First-principles data

With ωB97M-V//ωB97X-D3(BJ), we obtain for the gas-phase ion-pair formation e⁻ + Al(Me-amd) → Al⁺ + Me-amd⁻ + e⁻ (Me-amd: N,N'-dimethylacetamidinato) (remark: not checked against measurements) a thermochemical threshold Eth(0 K) of 8.38 eV.

With PBE0-D3(BJ)//ωB97X-D3(BJ), we obtain for the gas-phase dissociative ionization e⁻ + VOCl → VCl + O⁺ + 2 e⁻ (remark: not checked against measurements) a thermochemical threshold Eth(0 K) of 20.04 eV.

Calculations on the gas-phase ion-pair formation e⁻ + SiMe3(O2CH) → SiMe3⁺ + O2CH⁻ + e⁻ with ωB97M-V//ωB97X-D3(BJ) (remark: not checked against measurements) yield a thermochemical threshold Eth(0 K) of 8.05 eV.

With PBE0-D3(BJ)//ωB97X-D3(BJ), we obtain for the gas-phase dissociative electron attachment e⁻ + W(vinyl)Cl5 → W(vinyl)Cl4⁻ + Cl (remark: not checked against measurements) a thermochemical threshold Eth(0 K) of -0.96 eV.

With B2GP-PLYP-D3(BJ)//ωB97X-D3(BJ), we obtain for the gas-phase dissociative electron attachment e⁻ + MgH(OMe) → MgH + OCH3⁻ (remark: not checked against measurements) a thermochemical threshold Eth(0 K) of 2.68 eV.

Calculations on the electron-attachment-induced fragmentation of vapor-phase SbH2Br into SbHBr⁻ and neutral H with PBE0-D3(BJ)//ωB97X-D3(BJ) (remark: not checked against measurements) yield a thermochemical threshold Eth(0 K) of 0.95 eV.

Calculations on the gas-phase dissociative electron attachment e⁻ + Mo(NtBu)(NMe2) → Mo(NtBu)⁻ + NMe2 with r2SCAN-D4//ωB97X-D3(BJ) (remark: not checked against measurements) yield a thermochemical threshold Eth(0 K) of 2.79 eV.

Calculations on the electron-induced dipolar dissociation of gaseous SiH3(NiPr2) into H⁻ and SiH2(NiPr2)⁺ with CCSD(T)//ωB97X-D3(BJ) (remark: not checked against measurements) yield a thermochemical threshold Eth(0 K) of 9.02 eV.

With r2SCAN-D4//ωB97X-D3(BJ), we obtain for the gas-phase dissociative ionization e⁻ + Ru(CO)3(PF3) → Ru(CO)2(PF3)⁺ + CO + 2 e⁻ (remark: not checked against measurements) a thermochemical threshold Eth(0 K) of 9.44 eV.

Calculations on the gas-phase electron-impact dissociative ionization e + ScFCl2 → ScCl2⁺ + F + 2e with CCSD(T)//ωB97X-D3(BJ) (remark: not checked against measurements) yield a thermochemical threshold Eth(0 K) of 14.00 eV.

Calculations on the gas-phase dissociative electron attachment e⁻ + Ga(Me-amd) → Ga + Me-amd⁻ (Me-amd: N,N'-dimethylacetamidinato) with r2SCAN-D4//ωB97X-D3(BJ) (remark: not checked against measurements) yield a thermochemical threshold Eth(0 K) of 1.97 eV.

Calculations on the gas-phase dissociative electron attachment e⁻ + Ir(MeCp)(C2H4)2 → Ir(MeCp)(C2H4)⁻ + C2H4 with r2SCAN-D4//ωB97X-D3(BJ) (remark: not checked against measurements) yield a thermochemical threshold Eth(0 K) of 1.31 eV.

Calculations on the electron-induced dipolar dissociation of gaseous WOS into S⁻ and WO⁺ with PBE0-D3(BJ)//ωB97X-D3(BJ) (remark: not checked against measurements; a ground state's spin is unsure) yield a thermochemical threshold Eth(0 K) of 10.62 eV.

With ωB97M-V//ωB97X-D3(BJ), we obtain for the electron-induced dipolar dissociation of gaseous InClBr2 into Br⁻ and InClBr⁺ (remark: not checked against measurements) a thermochemical threshold Eth(0 K) of 7.82 eV.

With B2GP-PLYP-D3(BJ)//ωB97X-D3(BJ), we obtain for the gas-phase dissociative ionization e⁻ + CuF(OH) → CuF + OH⁺ + 2 e⁻ (remark: not checked against measurements; the double hybrid and the other functionals disagree) a thermochemical threshold Eth(0 K) of 15.13 eV.

Calculations on the electron-attachment-induced fragmentation of vapor-phase GeCl(OH)2 into Ge(OH)2⁻ and neutral Cl with PBE0-D3(BJ)//ωB97X-D3(BJ) (remark: not checked against measurements) yield a thermochemical threshold Eth(0 K) of 1.83 eV.